Compound  Space group  Case  Functional  Result
Rb2Na2Cu2SbP  Pm  -  B1WC  strong-absorption onset (α = 10 μm⁻¹) 2.088 eV; power reflection coefficient at 589 nm 30.66 %; n at 589 nm 3.404; k (589 nm) 0.492; n at 193 nm 1.274; k (193 nm) 1.755
Au2CdSiTe4  I-42m, tetragonal  -  PBEsol  K0 55 GPa
Li2MnCl4  I-42m, tetragonal  (001)-plane biaxial strain: +1.6%  PBEsol  net magnetic moment μ 0.71 μ_B/atom
BaVS3  Pm-3m  -  r2SCAN  net magnetic moment μ 0.20 μ_B/atom
TaAl  P4/mmm, tetragonal  -  r2SCAN+SOC  average DOS within approximately ±0.2 eV of the Fermi level 0.354 states/eV per atom
Ba2Pd3  R-3m, rhombohedral  -  MACE-MPA-0 (machine-learned potential)  average volume per atom 30.2 Å³ per atom
TiZn2Al5  C2/m  -1% biaxial strain in the (010) plane  HSEsol  average DOS within approximately ±0.2 eV of the Fermi level 0.240 states/eV per atom; energy relative to the unstrained structure 1.885 meV per atom; ⟨σ∥⟩ (tension positive) -1.974 GPa
CaRhO6Br  P312, trigonal  constrained to the SrRhO6Br lattice  r2SCAN  ΘD (elastic) 443.1 K